First-principles data

SCAN gives SrLaAu2P2 (P-3m1, #164) (remark: doubtful: it includes the strain energy of another functional's geometry) a formation energy from the elements of -1.17 eV/atom.
LDA (VWN) gives 3R-WS2 (R3m, #160) (+4.5% shear, axes [1-100] and [11-20]) a calculated energy gap of 0.95 eV. Experimentally, unstrained WS2 (3R, R3m) has an optical gap of 2.07 eV.
r2SCAN predicts that Y2ZnNi3 (R-3m, #166) has an atomic volume of 16.0 Å³/atom.
optB88-vdW gives Ti2Ru3Ni (R-3m, #166) (remark: doubtful: it includes the strain energy of another functional's geometry) a formation energy from the elements of -0.23 eV/atom.
WC gives ordered Pb2CdSe2.5Te0.5 (P-3m1, #164) a formation energy from the elements of -0.48 eV/atom.
r2SCAN gives Mg4PdAg2 (R-3m, #166) a near-Fermi-level density of states (DOS, window half-width ≈ 0.2 eV) of 0.354 states/eV per atom.
PBEsol gives GaAlB3N5 (R3m, #160) an effective mass of electrons of 0.44 mₑ.
r2SCAN+rVV10 gives LaCuGe3 (I4mm, #107) a formation energy from the elements of -0.46 eV/atom.
PBEsol predicts that Li2CrOCl5 (Cm, #8) has a VRH shear modulus G of 6.51 GPa, an E_VRH of 17.43 GPa, a maximum atom-resolved spin moment of 0.792 μB, a Voigt-Reuss-Hill Poisson ratio ν_VRH of 0.338, a polycrystalline P-wave velocity of 3.482 km s⁻¹ and a transverse acoustic velocity vT in polycrystalline form of 1.724 km s⁻¹.
optB88-vdW gives BaPt2As (I-42d, #122) (remark: doubtful) a near-Fermi-level density of states (DOS, window half-width ≈ 0.2 eV) of 0.314 states/eV per atom.
rVV10 gives ordered Zr0.5Ti0.5Se1.75S0.25 (Cm, #8) (remark: doubtful: the cell and its end members may not have kept one structure) a formation energy referenced to the P2/m phases of ZrTiS4 and ZrTiSe4 of 1.985 meV atom⁻¹.
vdW-DF2 gives ZnN2F2 (C2/m, #12) (under 1 GPa pressure) a lowest zone-centre optic mode frequency (negative when imaginary) of 67.17 cm-1.